Relaxed structures from a DFT study of interstitial H near the interface of pseudomorphic Al0.5Ga0.5N on GaN(0001)

They can include metastable forms and reference structures, such as a clean host or a free molecule. Learned potentials proposed many of the starting structures, and made any amorphous part.

A periodic cell (Al40Ga120HN160, charge -1), relaxed in r2SCAN:
321
Lattice="12.7344 0 0 0 11.0283 0 0 0 25.6158" pbc="T T T"
N 0.002 1.842 0.722
N 3.183 1.84 0.677
N 6.37 1.842 0.723
N 9.549 1.84 0.677
N 1.591 4.597 0.677
N 4.778 4.598 0.724
N 7.957 4.596 0.679
N 11.145 4.599 0.722
N -0.001 7.354 0.675
N 3.187 7.356 0.723
N 6.366 7.353 0.678
N 9.552 7.356 0.723
N 1.595 10.113 0.722
N 4.775 10.111 0.677
N 7.961 10.113 0.723
N 11.141 10.111 0.676
Ga 1.598 0.925 1.347
Ga 4.771 0.919 1.336
Ga 7.964 0.925 1.348
Ga 11.137 0.919 1.335
Ga 0.006 3.683 1.348
Ga 3.179 3.676 1.336
Ga 9.546 3.676 1.336
Ga 1.587 6.433 1.334
Ga 4.782 6.438 1.35
Ga 7.954 6.432 1.337
Ga 11.148 6.439 1.346
Ga 3.19 9.196 1.347
Ga 6.362 9.189 1.336
Ga 9.556 9.196 1.348
Ga 12.73 9.19 1.334
Ga 6.373 3.682 1.351
N 1.595 0.924 3.297
N 4.775 0.922 3.291
N 7.96 0.924 3.299
N 11.14 0.922 3.289
N 0.002 3.683 3.299
N 3.183 3.678 3.291
N 6.37 3.679 3.303
N 9.548 3.678 3.291
N 1.591 6.435 3.288
N 4.779 6.435 3.301
N 7.957 6.433 3.293
N 11.145 6.437 3.296
N 3.188 9.193 3.298
N 6.366 9.19 3.291
N 9.551 9.193 3.298
N 12.733 9.191 3.288
Ga 0 1.842 3.929
Ga 3.186 1.842 3.936
Ga 6.367 1.839 3.938
Ga 9.551 1.842 3.936
Ga 1.595 4.6 3.936
Ga 4.775 4.596 3.937
Ga 7.96 4.597 3.941
Ga 11.14 4.599 3.932
Ga 0.001 7.354 3.933
Ga 3.183 7.352 3.931
Ga 6.369 7.355 3.938
Ga 9.55 7.352 3.931
Ga 1.592 10.112 3.928
Ga 4.778 10.114 3.935
Ga 7.957 10.113 3.931
Ga 11.143 10.113 3.932
N 0 1.845 5.879
N 3.187 1.843 5.885
N 6.367 1.839 5.892
N 9.549 1.843 5.885
N 1.597 4.602 5.886
N 4.776 4.594 5.891
N 7.96 4.595 5.893
N 11.138 4.602 5.884
N 3.185 7.35 5.882
N 9.55 7.35 5.882
N 0.001 7.353 5.882
N 6.368 7.353 5.891
N 1.595 10.111 5.878
N 4.78 10.115 5.884
N 7.955 10.115 5.882
N 11.141 10.111 5.88
Ga 1.593 0.923 6.52
Ga 4.774 0.923 6.535
Ga 7.962 0.922 6.535
Ga 11.143 0.923 6.52
Ga 0 3.687 6.518
Ga 3.182 3.676 6.535
Ga 6.367 3.676 6.534
Ga 9.554 3.676 6.535
Ga 1.591 6.439 6.532
Ga 4.775 6.433 6.531
Ga 7.96 6.433 6.531
Ga 11.144 6.439 6.532
Ga 0.001 9.192 6.519
Ga 3.189 9.189 6.515
Ga 6.368 9.193 6.529
Ga 9.545 9.189 6.515
N 1.591 0.922 8.463
N 4.771 0.923 8.487
N 7.964 0.922 8.49
N 11.144 0.923 8.461
N 0 3.702 8.459
N 3.179 3.674 8.488
N 6.367 3.673 8.488
N 9.556 3.674 8.488
N 1.589 6.446 8.483
N 4.777 6.428 8.485
N 7.958 6.428 8.482
N 11.145 6.446 8.486
N 0 9.196 8.459
N 3.2 9.183 8.457
N 6.367 9.189 8.48
N 9.534 9.183 8.457
Ga 3.168 1.833 9.144
Ga 6.366 1.834 9.13
Ga 9.569 1.833 9.144
Ga -0.001 1.859 9.095
Ga 1.59 4.607 9.123
Ga 4.772 4.589 9.128
Ga 7.963 4.59 9.125
Ga 11.144 4.606 9.125
Ga 0.001 7.377 9.143
Ga 3.185 7.355 9.121
Ga 6.369 7.351 9.121
Ga 9.548 7.355 9.122
Ga 1.604 10.105 9.093
Ga 4.777 10.11 9.119
Ga 7.958 10.109 9.122
Ga 11.13 10.106 9.09
N 12.732 1.93 11.009
N 1.665 10.069 11.007
N 11.069 10.071 11.002
N 3.151 1.822 11.094
N 6.365 1.829 11.086
N 9.588 1.823 11.094
N 1.601 4.627 11.075
N 4.771 4.581 11.084
N 7.963 4.584 11.079
N 11.134 4.624 11.081
N 3.196 7.342 11.078
N 6.37 7.347 11.076
N 9.534 7.342 11.078
N 0.002 7.404 11.093
N 4.793 10.111 11.072
N 7.942 10.108 11.078
Ga 1.486 0.863 11.742
Ga 4.753 0.92 11.717
Ga 7.981 0.922 11.707
Ga 0.002 3.709 11.693
Ga 3.166 3.66 11.717
Ga 6.369 3.667 11.709
Ga 9.564 3.66 11.718
Ga 4.777 6.422 11.707
Ga 7.957 6.42 11.718
Ga 1.581 6.463 11.718
Ga 11.153 6.465 11.708
Ga 3.203 9.184 11.693
Ga 6.365 9.189 11.718
Ga 9.534 9.184 11.693
Ga 11.248 0.86 11.751
Ga 12.732 9.321 11.752
H -0.001 0.004 12.369
N 4.751 0.904 13.691
N 7.984 0.941 13.667
N 11.071 0.925 13.748
N 1.662 0.962 13.721
N 0.032 3.694 13.659
N 3.16 3.665 13.691
N 6.399 3.698 13.667
N 9.512 3.666 13.691
N 1.565 6.41 13.692
N 7.926 6.42 13.688
N 11.171 6.446 13.669
N 4.809 6.456 13.664
N 12.702 9.129 13.749
N 3.214 9.212 13.658
N 6.336 9.175 13.689
N 9.584 9.212 13.658
Ga 0 1.829 14.278
Ga 6.369 1.839 14.276
Al 3.202 1.85 14.281
Al 9.534 1.851 14.28
Al 1.594 4.591 14.262
Ga 4.777 4.602 14.276
Al 7.959 4.601 14.265
Ga 11.143 4.591 14.273
Al 0.001 7.334 14.281
Ga 3.181 7.359 14.273
Al 6.368 7.357 14.264
Ga 9.556 7.358 14.274
Ga 1.582 10.117 14.279
Al 4.772 10.113 14.263
Ga 7.965 10.114 14.274
Al 11.151 10.116 14.273
N 3.164 1.828 16.182
N 9.505 1.829 16.182
N 6.397 1.859 16.242
N 1.561 4.575 16.166
N 4.807 4.618 16.241
N 7.924 4.582 16.166
N 11.17 4.611 16.242
N 6.334 7.337 16.164
N 12.702 7.319 16.183
N 3.214 7.372 16.24
N 9.58 7.371 16.241
N 4.742 10.093 16.165
N 7.988 10.13 16.241
N 11.106 10.09 16.177
N 0.029 1.86 16.25
N 1.624 10.127 16.25
Al 1.599 0.926 16.795
Ga 4.771 0.917 16.809
Al 7.96 0.924 16.805
Ga 11.131 0.92 16.798
Al 0.004 3.679 16.801
Ga 3.179 3.677 16.808
Al 6.371 3.682 16.8
Ga 9.54 3.677 16.808
Ga 1.587 6.426 16.807
Al 4.78 6.44 16.799
Ga 7.951 6.433 16.802
Al 11.145 6.433 16.804
Al 3.187 9.195 16.8
Ga 6.359 9.19 16.802
Al 9.555 9.195 16.802
Ga 12.727 9.182 16.798
N 1.628 0.943 18.697
N 7.991 0.94 18.702
N 0.035 3.701 18.7
N 6.402 3.699 18.698
N 4.811 6.457 18.697
N 11.175 6.454 18.701
N 3.221 9.212 18.699
N 9.583 9.212 18.7
N 4.745 0.902 18.772
N 11.109 0.904 18.768
N 3.153 3.662 18.772
N 9.517 3.662 18.772
N 1.562 6.416 18.771
N 7.926 6.417 18.767
N 6.335 9.174 18.767
N 12.702 9.172 18.767
Ga 0.007 1.844 19.328
Al 3.18 1.838 19.331
Ga 6.374 1.845 19.335
Al 9.546 1.838 19.331
Al 1.588 4.595 19.335
Ga 4.784 4.603 19.333
Al 7.954 4.596 19.333
Ga 11.15 4.601 19.334
Ga 3.192 7.359 19.333
Al 6.363 7.353 19.332
Ga 9.557 7.359 19.333
Al 12.73 7.352 19.33
Ga 1.599 10.116 19.328
Al 4.772 10.108 19.333
Ga 7.966 10.115 19.334
Al 11.139 10.109 19.328
N 3.149 1.82 21.226
N 9.515 1.82 21.226
N 1.557 4.577 21.228
N 7.923 4.578 21.227
N 6.332 7.334 21.226
N 12.699 7.333 21.225
N 4.741 10.091 21.227
N 11.107 10.091 21.224
N 0.032 1.859 21.295
N 6.399 1.86 21.299
N 4.808 4.617 21.297
N 11.174 4.615 21.299
N 3.216 7.373 21.297
N 9.582 7.373 21.298
N 1.624 10.13 21.295
N 7.99 10.13 21.298
Al 1.596 0.924 21.861
Ga 4.767 0.917 21.862
Al 7.963 0.924 21.864
Ga 11.134 0.916 21.86
Al 0.004 3.68 21.863
Ga 3.175 3.673 21.862
Al 6.372 3.682 21.865
Ga 9.542 3.673 21.862
Ga 1.583 6.431 21.861
Al 4.78 6.439 21.864
Ga 7.95 6.431 21.863
Al 11.147 6.438 21.863
Al 3.188 9.196 21.863
Ga 6.359 9.187 21.863
Al 9.556 9.196 21.863
Ga 12.726 9.188 21.859
N 1.629 0.943 23.757
N 4.742 0.902 23.822
N 7.995 0.943 23.759
N 11.108 0.902 23.82
N 0.037 3.7 23.759
N 3.15 3.659 23.822
N 6.404 3.7 23.76
N 9.516 3.659 23.822
N 1.558 6.416 23.821
N 7.925 6.416 23.822
N 4.812 6.457 23.759
N 11.179 6.457 23.758
N 3.22 9.214 23.758
N 6.333 9.172 23.823
N 9.587 9.214 23.758
N 12.7 9.173 23.82
Ga 0.005 1.843 24.388
Al 3.181 1.839 24.396
Ga 6.373 1.844 24.389
Al 9.549 1.839 24.396
Al 1.59 4.596 24.396
Ga 4.781 4.601 24.39
Al 7.956 4.596 24.398
Ga 11.148 4.601 24.388
Ga 3.189 7.358 24.388
Al 6.365 7.353 24.398
Ga 9.556 7.358 24.388
Al 12.732 7.354 24.395
Ga 1.597 10.115 24.387
Al 4.773 10.11 24.397
Ga 7.965 10.115 24.389
Al 11.14 10.11 24.395

A periodic cell (Al40Ga120HN160, net moment 1 μB), relaxed in r2SCAN:
321
Lattice="12.7344 0 0 0 11.0283 0 0 0 25.6158" pbc="T T T"
N 0.004 1.839 0.729
N 3.185 1.837 0.681
N 6.372 1.839 0.727
N 9.553 1.837 0.683
N 1.593 4.594 0.681
N 4.78 4.597 0.724
N 7.96 4.594 0.681
N 11.147 4.595 0.729
N 0.002 7.353 0.681
N 3.189 7.353 0.725
N 6.368 7.351 0.679
N 9.555 7.354 0.727
N 1.597 10.111 0.729
N 4.777 10.108 0.679
N 7.964 10.111 0.729
N 11.144 10.11 0.683
Ga 1.6 0.923 1.349
Ga 4.773 0.915 1.333
Ga 7.967 0.923 1.349
Ga 11.14 0.916 1.339
Ga 0.009 3.679 1.349
Ga 3.182 3.674 1.334
Ga 6.374 3.68 1.346
Ga 9.547 3.673 1.337
Ga 1.591 6.431 1.334
Ga 4.784 6.437 1.348
Ga 7.955 6.431 1.334
Ga 11.151 6.437 1.344
Ga 3.193 9.193 1.346
Ga 6.364 9.187 1.334
Ga 9.56 9.194 1.349
Ga 12.731 9.188 1.337
N 1.596 0.922 3.304
N 4.777 0.917 3.29
N 7.965 0.922 3.304
N 11.144 0.918 3.3
N 0.006 3.676 3.304
N 3.187 3.676 3.29
N 6.37 3.679 3.297
N 9.55 3.674 3.296
N 1.595 6.433 3.29
N 4.78 6.435 3.3
N 7.958 6.433 3.29
N 11.148 6.435 3.295
N 0 9.19 3.296
N 3.191 9.19 3.298
N 6.366 9.188 3.29
N 9.557 9.192 3.304
Ga 0.002 1.837 3.932
Ga 3.191 1.841 3.926
Ga 6.366 1.84 3.923
Ga 9.555 1.838 3.936
Ga 1.601 4.598 3.926
Ga 4.778 4.596 3.928
Ga 7.958 4.598 3.926
Ga 11.145 4.598 3.919
Ga 0.005 7.349 3.925
Ga 9.552 7.348 3.922
Ga 3.187 7.352 3.928
Ga 6.37 7.353 3.931
Ga 1.598 10.107 3.92
Ga 4.779 10.11 3.93
Ga 7.957 10.107 3.92
Ga 11.147 10.111 3.936
N 0.001 1.838 5.903
N 3.192 1.842 5.881
N 6.364 1.842 5.879
N 9.555 1.838 5.905
N 1.602 4.599 5.881
N 4.778 4.596 5.887
N 7.955 4.598 5.881
N 11.145 4.602 5.875
N 0.005 7.346 5.881
N 9.551 7.346 5.879
N 3.188 7.353 5.886
N 6.368 7.353 5.888
N 1.602 10.106 5.876
N 4.779 10.111 5.887
N 7.954 10.106 5.876
N 11.146 10.111 5.905
Ga 1.611 0.912 6.498
Ga 4.779 0.919 6.519
Ga 7.946 0.912 6.499
Ga 11.146 0.92 6.528
Ga 0.005 3.694 6.498
Ga 3.189 3.677 6.52
Ga 6.367 3.677 6.52
Ga 9.551 3.694 6.498
Ga 1.6 6.434 6.519
Ga 4.778 6.433 6.523
Ga 7.957 6.434 6.519
Ga 11.145 6.437 6.517
Ga 0.018 9.181 6.498
Ga 3.191 9.188 6.52
Ga 6.366 9.188 6.521
Ga 9.539 9.181 6.498
N 1.624 0.908 8.457
N 4.779 0.917 8.478
N 7.934 0.908 8.458
N 0.009 3.708 8.457
N 3.189 3.675 8.48
N 6.369 3.675 8.482
N 9.548 3.708 8.455
N 1.603 6.435 8.478
N 4.779 6.433 8.483
N 7.955 6.435 8.478
N 11.146 6.438 8.481
N 0.028 9.171 8.455
N 3.19 9.189 8.482
N 6.367 9.19 8.479
N 9.529 9.171 8.458
N 11.146 0.919 8.562
Ga 0.083 1.885 9.024
Ga 9.475 1.885 9.025
Ga 11.147 10.017 9.025
Ga 3.202 1.84 9.115
Ga 6.356 1.839 9.118
Ga 1.609 4.607 9.115
Ga 4.777 4.596 9.118
Ga 7.95 4.607 9.115
Ga 11.144 4.602 9.111
Ga 0.013 7.34 9.114
Ga 9.544 7.339 9.117
Ga 3.19 7.353 9.118
Ga 6.367 7.355 9.116
Ga 1.602 10.104 9.112
Ga 4.78 10.11 9.115
Ga 7.953 10.104 9.113
Ga 11.146 0.92 10.996
N 0.043 1.862 11.017
N 9.515 1.864 11.016
N 11.147 10.064 11.015
N 3.188 1.838 11.074
N 6.368 1.836 11.081
N 1.596 4.597 11.074
N 4.775 4.594 11.08
N 7.964 4.597 11.075
N 11.142 4.592 11.075
N 0.005 7.354 11.074
N 3.184 7.352 11.08
N 6.371 7.355 11.075
N 9.549 7.352 11.08
N 1.589 10.109 11.075
N 4.78 10.111 11.075
N 7.962 10.11 11.076
Ga 1.603 0.914 11.707
Ga 4.776 0.917 11.719
Ga 7.957 0.914 11.71
Ga 0.003 3.687 11.706
Ga 3.185 3.675 11.719
Ga 6.37 3.677 11.708
Ga 9.552 3.684 11.719
Ga 1.595 6.433 11.719
Ga 4.779 6.434 11.708
Ga 7.956 6.433 11.719
Ga 11.146 6.437 11.707
Ga 0.009 9.187 11.719
Ga 3.19 9.19 11.707
Ga 6.365 9.188 11.719
Ga 9.546 9.189 11.71
H 11.146 0.921 12.912
N 1.623 0.939 13.663
N 4.747 0.9 13.688
N 7.999 0.941 13.666
N 0.035 3.691 13.663
N 3.155 3.657 13.689
N 6.402 3.694 13.665
N 9.521 3.654 13.69
N 1.564 6.416 13.688
N 7.93 6.416 13.689
N 11.177 6.448 13.665
N 4.81 6.453 13.664
N 3.216 9.211 13.664
N 6.342 9.175 13.689
N 9.591 9.211 13.665
N 12.701 9.173 13.69
N 11.116 0.902 13.925
Al 3.192 1.839 14.271
Ga 6.365 1.84 14.284
Ga 0.06 1.871 14.343
Al 9.503 1.868 14.334
Al 1.599 4.6 14.271
Ga 4.779 4.598 14.282
Al 7.956 4.6 14.272
Ga 11.147 4.596 14.289
Al 0.005 7.346 14.272
Ga 9.553 7.347 14.284
Ga 3.189 7.354 14.282
Al 6.369 7.354 14.27
Ga 1.597 10.109 14.288
Al 4.779 10.109 14.271
Ga 7.964 10.11 14.289
Al 11.146 10.051 14.333
N 3.151 1.817 16.166
N 9.509 1.825 16.207
N 6.398 1.854 16.243
N 1.56 4.575 16.166
N 4.807 4.612 16.242
N 7.928 4.576 16.167
N 11.175 4.611 16.247
N 6.336 7.333 16.166
N 12.704 7.332 16.167
N 3.215 7.37 16.241
N 9.582 7.369 16.244
N 1.622 10.127 16.247
N 4.744 10.09 16.166
N 7.992 10.127 16.248
N 11.111 10.078 16.207
N 0.041 1.86 16.28
Al 1.607 0.919 16.826
Ga 4.769 0.913 16.813
Al 7.956 0.918 16.827
Ga 11.136 0.914 16.835
Al 0.009 3.687 16.827
Ga 3.178 3.671 16.813
Al 6.373 3.679 16.809
Ga 9.542 3.683 16.832
Ga 1.588 6.428 16.813
Al 4.782 6.435 16.807
Ga 7.95 6.429 16.814
Al 11.149 6.437 16.811
Ga 0.003 9.178 16.831
Al 3.192 9.192 16.809
Ga 6.359 9.184 16.813
Al 9.55 9.186 16.828
N 1.632 0.937 18.713
N 7.993 0.937 18.713
N 0.037 3.7 18.713
N 6.405 3.696 18.701
N 4.813 6.453 18.699
N 11.18 6.454 18.703
N 3.221 9.21 18.701
N 9.584 9.208 18.714
N 4.745 0.9 18.771
N 11.113 0.9 18.784
N 3.153 3.657 18.771
N 9.521 3.661 18.783
N 1.562 6.414 18.771
N 7.928 6.414 18.772
N 6.336 9.171 18.771
N 12.707 9.169 18.783
Ga 0.012 1.844 19.349
Al 3.183 1.836 19.345
Ga 6.374 1.843 19.346
Al 9.546 1.836 19.348
Al 1.592 4.594 19.345
Ga 4.785 4.6 19.341
Al 7.954 4.594 19.345
Al -0.001 7.347 19.346
Al 6.364 7.349 19.34
Ga 3.194 7.356 19.341
Ga 9.559 7.354 19.348
Al 4.773 10.106 19.341
Al 11.14 10.104 19.348
Ga 11.152 4.603 19.351
Ga 1.605 10.112 19.35
Ga 7.965 10.111 19.351
N 3.151 1.818 21.233
N 9.517 1.818 21.236
N 1.56 4.575 21.234
N 7.925 4.575 21.234
N 6.334 7.332 21.23
N 12.701 7.33 21.235
N 4.742 10.089 21.231
N 11.11 10.088 21.236
N 0.034 1.857 21.306
N 6.4 1.857 21.304
N 4.809 4.614 21.3
N 11.176 4.614 21.307
N 3.217 7.371 21.3
N 9.584 7.369 21.305
N 1.626 10.127 21.306
N 7.992 10.127 21.306
Al 1.6 0.922 21.874
Ga 4.769 0.913 21.872
Al 7.965 0.922 21.874
Ga 11.136 0.914 21.873
Al 0.008 3.679 21.874
Ga 3.178 3.671 21.872
Al 6.373 3.679 21.873
Ga 9.543 3.671 21.873
Ga 1.586 6.428 21.872
Al 4.782 6.436 21.87
Ga 7.951 6.428 21.872
Al 11.149 6.436 21.876
Al 3.191 9.192 21.873
Ga 6.359 9.184 21.872
Al 9.557 9.192 21.874
Ga 12.728 9.184 21.873
N 1.631 0.94 23.765
N 4.744 0.899 23.827
N 7.998 0.94 23.765
N 11.111 0.899 23.829
N 0.039 3.697 23.765
N 3.152 3.657 23.827
N 6.406 3.697 23.764
N 9.519 3.656 23.828
N 1.561 6.414 23.827
N 7.927 6.413 23.827
N 4.814 6.454 23.761
N 11.181 6.454 23.767
N 3.222 9.211 23.764
N 6.335 9.17 23.827
N 9.59 9.212 23.765
N 12.703 9.171 23.828
Ga 0.008 1.841 24.395
Al 3.184 1.837 24.401
Ga 6.375 1.841 24.394
Al 9.551 1.836 24.403
Al 1.592 4.594 24.401
Ga 4.783 4.599 24.392
Al 7.959 4.594 24.401
Ga 11.151 4.598 24.395
Al 0.001 7.351 24.402
Ga 3.192 7.355 24.392
Al 6.366 7.35 24.4
Ga 9.558 7.356 24.394
Ga 1.6 10.113 24.395
Al 4.775 10.108 24.401
Ga 7.967 10.113 24.395
Al 11.143 10.108 24.403

A periodic cell (Al40Ga120HN160, net moment 1 μB), relaxed in r2SCAN:
321
Lattice="12.7344 0 0 0 11.0283 0 0 0 25.6158" pbc="T T T"
N 0 1.841 0.724
N 3.18 1.839 0.678
N 6.367 1.841 0.724
N 9.547 1.839 0.678
N 1.588 4.596 0.678
N 4.775 4.598 0.724
N 7.956 4.596 0.678
N 11.143 4.598 0.724
N 3.184 7.355 0.724
N 6.364 7.353 0.678
N 9.551 7.355 0.724
N 12.731 7.353 0.678
N 1.592 10.112 0.724
N 4.772 10.11 0.678
N 7.959 10.112 0.724
N 11.139 10.11 0.678
Ga 1.595 0.924 1.346
Ga 4.768 0.918 1.334
Ga 7.963 0.924 1.346
Ga 11.135 0.918 1.334
Ga 0.004 3.681 1.346
Ga 3.176 3.675 1.334
Ga 6.371 3.681 1.346
Ga 9.544 3.675 1.334
Ga 1.585 6.432 1.334
Ga 4.779 6.438 1.346
Ga 7.952 6.432 1.334
Ga 11.146 6.438 1.346
Ga 3.187 9.195 1.346
Ga 6.36 9.189 1.334
Ga 9.554 9.195 1.347
Ga 12.727 9.189 1.334
N 1.591 0.922 3.3
N 4.771 0.919 3.293
N 7.959 0.922 3.3
N 11.138 0.919 3.293
N 0 3.679 3.3
N 3.18 3.677 3.293
N 6.367 3.679 3.3
N 9.547 3.676 3.293
N 1.588 6.434 3.292
N 4.775 6.436 3.3
N 7.955 6.434 3.293
N 11.142 6.436 3.3
N 3.183 9.193 3.3
N 6.363 9.191 3.293
N 9.55 9.193 3.3
N 12.73 9.191 3.293
Ga 3.183 1.84 3.931
Ga 6.364 1.839 3.928
Ga 9.549 1.84 3.932
Ga 12.731 1.839 3.928
Ga 1.591 4.597 3.931
Ga 4.773 4.596 3.928
Ga 7.958 4.597 3.932
Ga 11.139 4.596 3.928
Ga -0.001 7.354 3.931
Ga 3.181 7.353 3.928
Ga 6.366 7.354 3.932
Ga 9.548 7.353 3.928
Ga 1.589 10.11 3.928
Ga 4.774 10.111 3.932
Ga 7.956 10.11 3.929
Ga 11.141 10.111 3.932
N 3.182 1.839 5.887
N 6.365 1.839 5.886
N 9.548 1.839 5.888
N 12.731 1.839 5.885
N 1.59 4.597 5.887
N 4.773 4.597 5.886
N 7.957 4.597 5.887
N 11.14 4.597 5.886
N 3.181 7.353 5.885
N 6.366 7.354 5.888
N 9.548 7.354 5.886
N 12.732 7.354 5.887
N 1.589 10.11 5.886
N 4.774 10.111 5.888
N 7.956 10.111 5.887
N 11.14 10.111 5.888
Ga 1.589 0.92 6.519
Ga 4.774 0.92 6.52
Ga 7.956 0.92 6.521
Ga 11.14 0.92 6.52
Ga 3.182 3.678 6.519
Ga 6.365 3.677 6.52
Ga 9.548 3.677 6.52
Ga 12.731 3.677 6.519
Ga 1.59 6.435 6.52
Ga 4.773 6.435 6.52
Ga 7.957 6.435 6.521
Ga 11.14 6.435 6.52
Ga 3.181 9.191 6.52
Ga 6.365 9.192 6.522
Ga 9.548 9.191 6.521
Ga 12.732 9.191 6.52
N 1.589 0.919 8.477
N 4.774 0.92 8.476
N 7.956 0.92 8.48
N 11.139 0.92 8.476
N 3.182 3.678 8.475
N 6.366 3.676 8.477
N 9.547 3.677 8.475
N 12.73 3.677 8.477
N 1.589 6.435 8.475
N 4.773 6.436 8.477
N 7.956 6.435 8.477
N 11.139 6.436 8.478
N 3.182 9.19 8.478
N 6.365 9.192 8.478
N 9.547 9.192 8.48
N 12.73 9.19 8.476
Ga 3.183 1.839 9.106
Ga 6.363 1.839 9.114
Ga 9.549 1.84 9.111
Ga 12.73 1.838 9.109
Ga 1.59 4.598 9.106
Ga 4.774 4.597 9.108
Ga 7.957 4.597 9.11
Ga 11.137 4.597 9.109
Ga 3.18 7.352 9.113
Ga 6.366 7.355 9.111
Ga 9.547 7.353 9.113
Ga 12.733 7.353 9.111
Ga 1.588 10.107 9.109
Ga 4.774 10.111 9.112
Ga 7.955 10.11 9.114
Ga 11.141 10.111 9.111
N 3.183 1.84 11.06
N 6.361 1.838 11.073
N 9.55 1.84 11.067
N 12.728 1.837 11.066
N 1.591 4.597 11.06
N 4.777 4.598 11.064
N 7.959 4.598 11.066
N 11.133 4.597 11.065
N 3.178 7.35 11.072
N 0 7.352 11.067
N 6.367 7.356 11.066
N 9.545 7.353 11.072
N 1.586 10.102 11.066
N 4.774 10.112 11.068
N 7.954 10.11 11.073
N 11.142 10.111 11.067
Ga 1.59 0.916 11.686
Ga 4.768 0.92 11.713
Ga 7.957 0.922 11.7
Ga 11.138 0.919 11.71
Ga 3.184 3.679 11.692
Ga 6.367 3.679 11.699
Ga 9.546 3.676 11.709
Ga 12.729 3.68 11.685
Ga 1.587 6.429 11.713
Ga 4.775 6.436 11.699
Ga 7.954 6.434 11.71
Ga 11.14 6.435 11.699
Ga 3.182 9.19 11.7
Ga 6.362 9.192 11.711
Ga 9.549 9.193 11.7
Ga 12.729 9.188 11.71
N 1.62 0.912 13.631
N 0.006 3.707 13.631
N 3.18 3.676 13.649
N 4.734 0.906 13.681
N 7.986 0.94 13.654
N 11.109 0.902 13.678
N 6.402 3.696 13.653
N 9.514 3.659 13.677
N 1.558 6.407 13.681
N 7.926 6.418 13.678
N 4.809 6.458 13.653
N 11.168 6.455 13.653
N 3.214 9.204 13.654
N 6.333 9.177 13.678
N 9.579 9.212 13.654
N 12.699 9.167 13.677
Ga 0.004 1.843 14.265
Ga 6.362 1.841 14.27
Al 9.548 1.84 14.259
Al 3.165 1.85 14.259
Al 1.591 4.576 14.259
Ga 4.786 4.604 14.268
Al 7.958 4.598 14.259
Ga 11.134 4.601 14.268
Ga 3.182 7.349 14.271
Al 12.733 7.348 14.259
Al 6.367 7.358 14.259
Ga 9.549 7.357 14.271
Ga 1.59 10.101 14.268
Al 4.771 10.113 14.259
Ga 7.957 10.114 14.271
Al 11.141 10.11 14.259
H 1.628 2.78 15.075
N 0.012 1.848 16.247
N 3.165 1.812 16.176
N 9.513 1.821 16.155
N 6.398 1.857 16.231
N 1.558 4.596 16.176
N 4.806 4.616 16.23
N 7.925 4.578 16.155
N 11.17 4.614 16.23
N 6.334 7.334 16.155
N 12.698 7.338 16.156
N 3.214 7.374 16.231
N 9.578 7.37 16.231
N 1.62 10.128 16.23
N 4.744 10.09 16.156
N 7.987 10.128 16.231
N 11.105 10.089 16.155
Al 1.593 0.918 16.805
Ga 4.781 0.908 16.808
Al 7.962 0.923 16.796
Ga 11.12 0.909 16.806
Ga 3.183 3.679 16.814
Al 6.372 3.68 16.797
Ga 9.541 3.673 16.801
Al 12.732 3.682 16.805
Ga 1.582 6.448 16.808
Al 4.779 6.439 16.797
Ga 7.949 6.429 16.8
Al 11.145 6.438 16.796
Al 3.188 9.197 16.796
Ga 6.359 9.185 16.801
Al 9.552 9.192 16.796
Ga 12.722 9.189 16.801
N 1.625 0.94 18.696
N 7.992 0.941 18.691
N 0.032 3.699 18.696
N 6.401 3.698 18.691
N 4.809 6.456 18.691
N 11.176 6.455 18.691
N 3.217 9.213 18.691
N 9.583 9.211 18.691
N 4.745 0.9 18.767
N 11.105 0.9 18.766
N 3.152 3.661 18.768
N 9.517 3.659 18.761
N 1.558 6.421 18.767
N 7.925 6.416 18.761
N 6.334 9.173 18.761
N 12.7 9.174 18.761
Ga 0.004 1.843 19.333
Al 3.179 1.836 19.332
Ga 6.375 1.845 19.334
Al 9.543 1.837 19.333
Al 1.585 4.596 19.332
Ga 4.784 4.603 19.335
Al 7.953 4.594 19.33
Ga 11.147 4.602 19.334
Ga 3.191 7.36 19.334
Al 6.362 7.351 19.331
Ga 9.556 7.358 19.331
Al 12.727 7.353 19.333
Ga 1.597 10.114 19.334
Al 4.77 10.107 19.333
Ga 7.965 10.115 19.332
Al 11.135 10.107 19.333
N 3.147 1.819 21.224
N 9.513 1.82 21.224
N 1.554 4.577 21.224
N 7.922 4.576 21.222
N 6.33 7.333 21.223
N 12.696 7.334 21.224
N 4.738 10.09 21.224
N 11.105 10.09 21.224
N 0.029 1.858 21.294
N 6.397 1.858 21.295
N 4.806 4.615 21.295
N 11.172 4.615 21.294
N 3.214 7.372 21.294
N 9.58 7.372 21.293
N 1.621 10.129 21.294
N 7.989 10.129 21.293
Al 1.594 0.923 21.864
Ga 4.765 0.915 21.863
Al 7.962 0.923 21.864
Ga 11.131 0.915 21.863
Al 0.003 3.681 21.863
Ga 3.173 3.673 21.862
Al 6.371 3.681 21.865
Ga 9.54 3.673 21.863
Ga 1.581 6.43 21.863
Al 4.779 6.438 21.865
Ga 7.948 6.43 21.862
Al 11.145 6.438 21.864
Al 3.187 9.195 21.865
Ga 6.357 9.186 21.863
Al 9.553 9.194 21.864
Ga 12.723 9.187 21.864
N 1.626 0.942 23.758
N 4.739 0.901 23.821
N 7.993 0.942 23.758
N 11.106 0.901 23.821
N 0.034 3.699 23.758
N 3.148 3.658 23.821
N 6.402 3.699 23.759
N 9.515 3.658 23.821
N 1.556 6.415 23.821
N 7.923 6.415 23.821
N 4.81 6.456 23.758
N 11.177 6.456 23.758
N 3.218 9.213 23.759
N 6.331 9.172 23.821
N 9.585 9.213 23.758
N 12.698 9.172 23.822
Ga 0.003 1.843 24.388
Al 3.179 1.838 24.396
Ga 6.371 1.843 24.389
Al 9.546 1.838 24.396
Al 1.587 4.595 24.396
Ga 4.779 4.6 24.389
Al 7.955 4.595 24.397
Ga 11.146 4.6 24.388
Ga 3.187 7.357 24.389
Al 6.363 7.352 24.397
Ga 9.554 7.357 24.389
Al 12.73 7.352 24.396
Ga 1.595 10.114 24.389
Al 4.771 10.109 24.396
Ga 7.962 10.114 24.389
Al 11.138 10.109 24.396
